First-principles data

We ran r²SCAN+rVV10 on Ibam SiSe2(100) on Pnma InSbS3(001) and found that its ideal work of separation (W<sub>sep</sub>) is 0.163 J m-2, its shortest distance across the interface is 3.34 Å and its interface dipole is -0.218 eV. We ran r²SCAN+rVV10 on the Ca(110) (Fm-3m)/YPtSb(110) (F-43m) interface (remark: this method failed a lab check: work of separation) and found that its ideal work of separation (W<sub>sep</sub>) is 1.63 J m-2. We ran r²SCAN+rVV10 on the NbN(10-11) (P-6m2)/Au(111) (Fm-3m) interface, lattice match 4 and found that its ideal work of separation (W<sub>sep</sub>) is 3.57 J m-2, its shortest distance across the interface is 2.79 Å and its work function difference (NbN minus Au) is -1.48 eV. When the V<sub>2</sub>AlC(0001) (P6<sub>3</sub>/mmc)/Al(111) (Fm-3m) interface is calculated with r²SCAN+rVV10, the ideal work of separation (W<sub>sep</sub>) is 5.00 J m-2, the shortest distance across the interface is 2.69 Å and the work function difference (V<sub>2</sub>AlC minus Al) is 0.909 eV. We ran r²SCAN+rVV10 on the TiPtGe(100) (F-43m)/BaZrO<sub>3</sub>(100) (Pm-3m) interface, lattice match 2 and found that its ideal work of separation (W<sub>sep</sub>) is 1.68 J m-2, its shortest distance across the interface is 1.95 Å and its interface dipole is 4.10 eV. When I4/mmm K2HgO2(110) on P-3m1 La2O2Se(0001) is calculated with r²SCAN+rVV10, the ideal work of separation (W<sub>sep</sub>) is 0.600 J m-2, the shortest distance across the interface is 2.52 Å and the interface dipole is -1.24 eV. We ran r²SCAN+rVV10 on the Ag<sub>3</sub>PS<sub>4</sub>(110) (Pmn2<sub>1</sub>)/TiP<sub>2</sub>S<sub>6</sub>(110) (Fdd2) interface and found that its ideal work of separation (W<sub>sep</sub>) is 0.191 J m-2, its shortest distance across the interface is 2.49 Å and its interface dipole is -0.00777 eV. We ran r²SCAN+rVV10 on the TbAs(100) (Fm-3m)/NiAl(110) (Pm-3m) interface and found that its ideal work of separation (W<sub>sep</sub>) is 1.63 J m-2, its shortest distance across the interface is 2.54 Å and its work function difference (TbAs minus NiAl) is -0.974 eV. We ran r²SCAN+rVV10 on the thortveitite-structured Y<sub>2</sub>Si<sub>2</sub>O<sub>7</sub>(110)/Rh(001) interface (remark: this method failed a lab check: a work of adhesion's change between two substrates) and found that its separation work is 1.35 J m-2, its interfacial work of adhesion (bounded above by 2γ of the metal) is 1.35 J m-2 and its θ<sub>c</sub> is 124 deg. We ran r²SCAN+rVV10 on the BAs(110) (F-43m)/ZnSe(110) (F-43m) interface and found that its ideal work of separation (W<sub>sep</sub>) is 0.647 J m-2, its shortest distance across the interface is 2.06 Å and its interface dipole is 0.379 eV. We ran r²SCAN+rVV10 on the BaTe(100) (Fm-3m)/BaHCl(001) (P4/nmm) interface and found that its ideal work of separation (W<sub>sep</sub>) is 0.278 J m-2, its shortest distance across the interface is 3.35 Å and its interface dipole is -0.00163 eV. When the GdNbO<sub>4</sub>(22-1) (C2/c)/CsO(010) (Immm) interface, lattice match 3 is calculated with r²SCAN+rVV10, the ideal work of separation (W<sub>sep</sub>) is 1.05 J m-2, the shortest distance across the interface is 2.27 Å and the interface dipole is 2.90 eV.